Crystal & System & Functional & Remark & ¹⁴N A-tensor eigenvalue of smallest magnitude [MHz] & Principal component of A(¹⁴N) with the second-largest magnitude [MHz] & Largest-magnitude principal component of the nitrogen-14 hyperfine interaction [MHz] & Core polarisation term of the ¹⁴N isotropic HFCC [MHz] \\
\hline
GaN & F(N)–Ca(Ga) pair, charge 0, spin 1/2, about C1 symmetry, nucleus: N with 4 Ga at 1.93 to 1.96 Å, 1.96 Å from the atom with the most spin, the higher in isotropic coupling's size of 2 such & HSE06 hybrid DFT & this charge is never the stable one & 35.8 & 36.2 & 48.7 & -3.60 \\
AlN & V(N)–Zr(Al) pair, charge 0, spin 1, about Cs symmetry, nucleus: N with 4 Al at 1.90 to 1.94 Å and 1 Zr at 2.86 Å, 2.86 Å from the atom with the most spin & HSE06 hybrid DFT & - & 7.40 & 7.87 & 10.3 & -0.89 \\